Within DFT-HSE06, interstitial O near the Si(111)/SiO2 interface (0.4 Å into the Si from interface 2, bonded to 2 Si at charge 0) (remark: one site in one model; shallow levels aren't counted) is found to have a single stable charge state over the full range of E_F in the Si gap of 0.00 e.
Within DFT-r2SCAN, a regular Si atom (as a self-trapping site) near the interface of HfO2/SiO2 on Si(001) (model 2) (1.6 Å into the amorphous SiO2 from interface 3, the second interface of SiO2 with HfO2, at a site bonded to 4 O) (remark: one site in one model; shallow levels aren't counted) is found to have a single stable charge state over the full range of E_F in the Si gap of 0.00 e.